DFT-r2SCAN gives AlCu [P4/mmm, no. 123] (remark: doubtful: the cell and its end members may not have kept one structure) a mixing energy relative to Al and Cu in the Fm-3m structure of -173.6 meV atom⁻¹.